DFT results

r2SCAN run on Bi12HfO20 in I23 finished: mean electron effective mass = 0.54 electron masses
LDA run on MoNb2SiGe5 in C2, No. 5 finished: density of states within about 0.2 eV of the Fermi level = 0.377 states/eV per atom
evGW0@r²SCAN run on AgTlMnTe2 in F222 finished: calculated band gap = 1.5 eV
r2SCAN run on Ni5Co in P-62m, No. 189 finished: volume = 11 Å³ per atom
vdW-DF-cx run on Ga3Rh4Sc in R-3m, No. 166 finished: volume = 14 Å³ per atom
HSE06 run on CdNa2Br4 in Cmmm, No. 65, -1.5% uniaxial strain along [001] (remark: doubtful) finished: hole mass (harmonic mean over directions) = 1.625 m_e
r²SCAN+rVV10+SOC run on Pb2Zr3HfAs2 in P-3m1, No. 164, P-3m1 order with 17% unlike pairs (remark: doubtful: it includes the strain energy of another functional's geometry) finished: formation energy = -0.8 eV per atom
GAM run on W7Ta in C2/m, No. 12 finished: formation energy = 0.0 eV per atom
PBEsol run on Ga4TiO8 in C2/m finished: calculated smallest direct gap = 2.521 eV
PET-OMat-S (machine-learned potential) run on Nb2Ti3C4 in C2/m, No. 12, -1.2% biaxial strain in the (010) plane finished: energy relative to the unstrained cell = 5.068 meV/atom, mean in-plane stress, positive in tension = -5.860 GPa
TPSS run on Ti7C2N5 in C2/m, No. 12, at 8 GPa finished: density of states within about 0.4 eV of the Fermi level = 0.363 states/eV per atom
HSE06 run on Cu2Co2MoTa3 in P4mm, No. 99 finished: density of states within about 0.2 eV of the Fermi level = 0.422 states/eV per atom, spin polarisation near the Fermi level = -2.03 %, elastic constant C11 = 303.5 GPa, elastic constant C12 = 83.98 GPa, elastic constant C13 = 137.0 GPa, elastic constant C33 = 294.8 GPa
HSE06 run on ordered Sn1.5Si1.5C in P3m1, No. 156 (remark: doubtful: it includes the strain energy of another functional's geometry) finished: formation energy = 0.3 eV per atom
GFN1-xTB (tight binding) run on TaTi3C2N2 in R-3m, No. 166, +1.5% biaxial strain in the (10-10) plane finished: volume = 9 Å³ per atom
PBEsol run on PtFeMnTi in Pmmm, No. 47 finished: lattice constant a = 3.417 Å, lattice constant b = 3.907 Å, lattice constant c = 3.975 Å, density = 11.07 g/cm³, mean distance to the nearest neighbour = 2.595 Å, shortest distance from Fe to its first shell of neighbours = 2.595 Å
MS1 run on TlAlAu2Ti2 in P-4m2, No. 115 finished: calculated smallest direct gap = 0.619 eV
MACE-MPA-0 (machine-learned potential) run on BaAl2TiO6 in R32 (remark: without LO-TO splitting) finished: highest zone-center phonon frequency = 769 cm⁻¹
PBEsol run on CuAg8 in C2/m, No. 12 finished: formation energy = 0.0 eV per atom
PET-OMat-S (machine-learned potential) run on La4NiPdN4 in Cmmm, +3.6% biaxial strain in the (001) plane, other dimensions held finished: energy relative to the unstrained cell = 33.44 meV/atom, mean in-plane stress, positive in tension = 7.859 GPa
r2SCAN run on Sn4V in I-42m, No. 121, +2% uniaxial strain along [100], other dimensions held finished: density of states within about 0.4 eV of the Fermi level = 0.401 states/eV per atom
PBEsol run on cubic TiS2 in Fd-3m, +1% biaxial strain in the (110) plane finished: energy relative to the unstrained cell = 1.031 meV/atom, mean in-plane stress, positive in tension = 1.106 GPa
PBEsol run on Zn3Ni2Ti in P4/mmm, No. 123 finished: density of states within about 0.2 eV of the Fermi level = 0.708 states/eV per atom
LDA run on Al4Pd2Mn in R-3m, No. 166, no spin (remark: doubtful: it includes the strain energy of another functional's geometry) finished: energy relative to the ferromagnetic start = 50.74 meV per Mn atom
PET-OMAD-S+D3(BJ) (machine-learned potential) run on GaBiTeO6 in P312, No. 149 finished: bulk modulus = 142 GPa